First-principles data

Crystal & Space group & Theory & Result \\
\hline
Sc$_2$Zn$_3$Ge & R$\bar{3}$m & PBEsol & resistivity at 300 K 27.4 μΩ cm \\
LiSr$_2$AuO$_4$ & P4/mmm & SG4 & mean electron effective mass 1.04 electron masses \\